## Ga3Al2As5 in R3m, neutral Ga-on-As antisite (site 1 of 5), 40-atom cell
PBEsol results
remark: doubtful
net spin moment of the cell: 0.144 μB
largest spin moment on one atom: 0.013 μB

## MgZnO2 in P3m1, no. 156, neutral vacant Mg site (Va_Mg) (site 3 of 3), supercell of 36 atoms
LDA results
remark: doubtful: the moment doesn't fit the electron count, so bands are partly filled on this k-mesh
net spin moment of the cell: 1.813 μB
largest spin moment on one atom: 0.287 μB

## Ba2SrHf3O9 in Cmmm, no. 65, Cl-for-O substitution (Cl_O) (site 4 of 4), substitution level 1/18
r²SCAN results
remark: doubtful
net spin moment of the cell: 0.184 μB
largest spin moment on one atom: 0.009 μB

## ordered chalcopyrite ZnSnP2, neutral vacant P site (Va_P), supercell of 32 atoms
PBEsol results
remark: doubtful: the moment doesn't fit the electron count, so bands are partly filled on this k-mesh
net spin moment of the cell: 0.778 μB
largest spin moment on one atom: 0.062 μB

## MgCo2S4 in Fd-3m, no. 227, neutral Co interstitial (Co_i), supercell of 28 atoms
LDA results
remark: doubtful: the moment doesn't fit the electron count, so bands are partly filled on this k-mesh
net spin moment of the cell: 0.820 μB
largest spin moment on one atom: 0.498 μB

## In3GaTeSe3 in P3m1, I substituting for Se (site 1 of 3), 1 in 12
HSE06 results
remark: doubtful
net spin moment of the cell: 0.000 μB
largest spin moment on one atom: 0.000 μB

## YSc2InN4 in P4/mmm, O substituting for N (next to 2 In and 4 Sc), 1 in 16
vdW-DF-cx results
remark: doubtful
net spin moment of the cell: 0.185 μB
largest spin moment on one atom: 0.018 μB

## MoSe2, Fe-for-Mo substitution (Fe_Mo) in a sheet, 8.33% Fe doping
PBE results
net spin moment of the cell: 2 μB
largest spin moment on one atom: 1.361 μB

## CuInF4 in C2/m, Ge substituting for In, 1 in 5
RPBE results
net spin moment of the cell: 1 μB
largest spin moment on one atom: 0.195 μB

## sinoite (Si2N2O), S-for-N substitution (S_N), substitution level 1/12
WC results
net spin moment of the cell: 1 μB
largest spin moment on one atom: 0.247 μB

## Sb2Se3, Ge-for-Sb substitution (Ge_Sb) (6-fold site) in a sheet, 6.25% Ge doping
PW91 results
net spin moment of the cell: 1 μB
largest spin moment on one atom: 0.175 μB

## MgZn2O3 in P3m1, Ag substituting for Zn (site 4 of 4), 1 in 12
r2SCANh results
remark: doubtful
net spin moment of the cell: 0.001 μB
largest spin moment on one atom: 0.001 μB